DFT results

The reaction Co(CO)3(NO) → Co(CO)2(NO)* + CO at a full inhibitor layer of (dimethylamino)trimethylsilane (bound by SiMe3(NMe2) + H* → SiC3H9* + C2H7N; 0.7 per nm²) on methylated amorphous SiO2 (a model of SiOCH), with 2.8 Si-CH3 and 1.4 OH per nm² (1.45 nm² cell, gas at 10 Pa) was studied in transition-state theory on ωB97M-V//r²SCAN+rVV10 (remark: not checked against measurements; from a constrained structure, not a true saddle; its electronic state is in doubt; one patch of a glass that a learned potential made; the slab may have a lower form; with estimated vibrations), where its log10 of the net rate per site in s⁻¹ at 150 °C, ignoring competing reactions equals -6.1, its log10 of the net rate per site in s⁻¹ at 250 °C, ignoring competing reactions equals -4.9 and its log10 of the net rate per site in s⁻¹ at 350 °C, ignoring competing reactions equals -4.0.
The reaction MoO2Cl2 → MoOCl2* + O* at a full inhibitor layer of butanethiol (bound by BuSH → C4H9S* + ½ H2; 6.1 per nm²) on W(110) (clean surface) (in-plane cell area 1.48 nm², pressure of the gas 10 Pa) was studied in transition-state theory on optB88-vdW//r²SCAN+rVV10 (remark: not checked against measurements; from a constrained structure, not a true saddle; the adsorbed precursor is ionized, so this holds only at about one per cell; the inhibitors move aside, over an unknown barrier; the top may be a constrained point on the way into the layer; with estimated vibrations), where its log10 of the net rate per site in s⁻¹ at 250 °C, ignoring competing reactions equals -22.2, its log10 of the net rate per site in s⁻¹ at 400 °C, ignoring competing reactions equals -17.3 and its log10 of the net rate per site in s⁻¹ at 550 °C, ignoring competing reactions equals -14.2.
The reaction HfCp2Me2 → HfC11H13* + CH3* (HfCp2Me2 = bis(cyclopentadienyl)dimethylhafnium) at a full inhibitor layer of 3-hexyne (bound by hexyne → C6H9* + ½ H2; 2.7 per nm²) on bare Cu(111) (1.48 nm² cell, gas at 10 Pa) was studied in transition-state theory on rev-vdW-DF2//r²SCAN+rVV10 (remark: not checked against measurements; a higher saddle may lie on the way; a surface atom is drawn up, over an unknown barrier; an unconfirmed saddle; the product can fall back, so it assumes a further step that takes 1 s; with estimated vibrations), where its log10 of the net rate per site in s⁻¹ at 150 °C, ignoring competing reactions equals -45.1, its log10 of the net rate per site in s⁻¹ at 250 °C, ignoring competing reactions equals -39.2 and its log10 of the net rate per site in s⁻¹ at 350 °C, ignoring competing reactions equals -35.2.
The reaction MoF6 → MoF4* + F* + F* at a full inhibitor layer of (dimethylamino)trimethylsilane (bound by SiMe3(NMe2) → SiC5H14N* + ½ H2; 2.0 per nm²) on Mo(110) (clean surface) (in-plane cell area 1.54 nm², pressure of the gas 10 Pa) was studied in transition-state theory on rev-vdW-DF2//r²SCAN+rVV10 (remark: not checked against measurements; other bonds change too; the inhibitors move aside, over an unknown barrier; with estimated vibrations), where its log10 of the net rate per site in s⁻¹ at 250 °C, ignoring competing reactions equals 4.2, its log10 of the net rate per site in s⁻¹ at 400 °C, ignoring competing reactions equals 4.1 and its log10 of the net rate per site in s⁻¹ at 550 °C, ignoring competing reactions equals 4.1.
The reaction [C7H5O2]* + Ru(tmm)(CO)3 → [C7H5O2]Ru(tmm)(CO)2* + CO (Ru(tmm)(CO)3 = tricarbonyl(trimethylenemethane)ruthenium) at a full inhibitor layer of benzoic acid (bound by PhCOOH → C7H5O2* + ½ H2; 5.6 per nm²), less one molecule per cell, on bare TiN(100) (1.78 nm² cell, gas at 10 Pa) was studied in transition-state theory on optB88-vdW//r²SCAN+rVV10 (remark: not checked against measurements; from a constrained structure, not a true saddle; the final products' energy is unknown; with estimated vibrations), where its log10 of the net rate per site in s⁻¹ at 150 °C, ignoring competing reactions equals -83.6, its log10 of the net rate per site in s⁻¹ at 250 °C, ignoring competing reactions equals -68.1 and its log10 of the net rate per site in s⁻¹ at 350 °C, ignoring competing reactions equals -57.5.
Within transition-state theory on r²SCAN+rVV10, the reaction Ru(cymene)(chd·H)* + H2 → RuH(cymene)(chd·H)* + H* (with that H on an atom that held the fragment) on hydroxylated monoclinic ZrO2(-111), with 4.5 bridging OH per nm², carrying the product of O-H* + Ru(cymene)(chd) → O-Ru(cymene)(chd·H)* (in-plane cell area 1.33 nm², pressure of the gas 10 Pa) (remark: not checked against measurements; a lower path may exist; the product can fall back, so it assumes a further step that takes 1 s; with estimated vibrations) is found to have a log10 of the net rate per site in s⁻¹ at 150 °C, ignoring competing reactions of -9.5, a log10 of the net rate per site in s⁻¹ at 250 °C, ignoring competing reactions of -9.8, a log10 of the net rate per site in s⁻¹ at 350 °C, ignoring competing reactions of -9.9 and a log10 of the net rate per site in s⁻¹ at 450 °C, ignoring competing reactions of -10.0.
Within transition-state theory on optB88-vdW//r²SCAN+rVV10, the reaction Ru(acac)3 → Ru(acac)2* + acac* (Ru(acac)3 = tris(acetylacetonato)ruthenium) at a full inhibitor layer of acetic acid (bound by AcOH → C2H3O2* + ½ H2; 7.6 per nm²), less one molecule per cell, on bare Ru(0001) (1.57 nm² cell, gas at 10 Pa) (remark: not checked against measurements; a surface atom is drawn up, over an unknown barrier; from a constrained structure, not a true saddle; the final products' energy is unknown; with estimated vibrations) is found to have a log10 of the net rate per site in s⁻¹ at 150 °C, ignoring competing reactions of -63.4, a log10 of the net rate per site in s⁻¹ at 250 °C, ignoring competing reactions of -52.6 and a log10 of the net rate per site in s⁻¹ at 350 °C, ignoring competing reactions of -45.3.
The reaction O-H* + HfCp(OMe)3 → O-Hf(C5H5)(OMe)2* + MeOH (HfCp(OMe)3 = (cyclopentadienyl)trimethoxohafnium) at a full inhibitor layer of (dimethylamino)trimethylsilane (bound by SiMe3(NMe2) + H* → SiC3H9* + C2H7N; 2.5 per nm²) on amorphous HfO2 with 6.7 OH per nm² (1.19 nm² cell, gas at 10 Pa) was studied in transition-state theory on rev-vdW-DF2//r²SCAN+rVV10 (remark: not checked against measurements; one patch of a glass that a learned potential made; with estimated vibrations), where its log10 of the net rate per site in s⁻¹ at 150 °C, ignoring competing reactions equals -13.7, its log10 of the net rate per site in s⁻¹ at 250 °C, ignoring competing reactions equals -12.5 and its log10 of the net rate per site in s⁻¹ at 350 °C, ignoring competing reactions equals -11.7.
Within transition-state theory on optB88-vdW//r²SCAN+rVV10, the reaction Ru(EtCp)(dmpd) → C14H19Ru* + H* (by C-H scission, on the surface's metal atoms; Ru(EtCp)(dmpd) = (2,4-dimethylpentadienyl)(ethylcyclopentadienyl)ruthenium) on bare cubic TaN(100), distorted (1.54 nm² cell, gas at 10 Pa) (remark: r2SCAN+rVV10 missed its lab check on sticking probabilities; a higher saddle may lie on the way; a structure isn't fully relaxed; assumes that the H is carried off; crowded by its periodic images; its electronic state is in doubt; other bonds change too; the adsorbed molecule has a nearly broken bond; the ideal slab's distortion is peculiar to this cell) is found to have a log10 of the net rate per site in s⁻¹ at 150 °C, ignoring competing reactions of -4.0, a log10 of the net rate per site in s⁻¹ at 250 °C, ignoring competing reactions of -0.5, a log10 of the net rate per site in s⁻¹ at 350 °C, ignoring competing reactions of 1.9 and a log10 of the net rate per site in s⁻¹ at 450 °C, ignoring competing reactions of 3.5.
Within transition-state theory on rev-vdW-DF2//r²SCAN+rVV10, the reaction Hf(MeCp)2Me(OMe) → Hf(MeCp)2(OMe)* + Me* (Hf(MeCp)2Me(OMe) = methoxo(methyl)bis(methylcyclopentadienyl)hafnium) on fluorine-functionalized amorphous Al2O3 at a coverage of 7.2 F/nm² (in-plane cell area 2.22 nm², pressure of the gas 10 Pa) (remark: this method missed its lab check on sticking probabilities; a lower path may exist; a structure isn't fully relaxed; one patch of a glass that a learned potential made; the product can fall back, so it assumes a further step that takes 1 s; the slab has a lower form; with estimated vibrations) is found to have a log10 of the net rate per site in s⁻¹ at 150 °C, ignoring competing reactions of -8.8, a log10 of the net rate per site in s⁻¹ at 250 °C, ignoring competing reactions of -7.1, a log10 of the net rate per site in s⁻¹ at 350 °C, ignoring competing reactions of -7.7 and a log10 of the net rate per site in s⁻¹ at 450 °C, ignoring competing reactions of -8.9.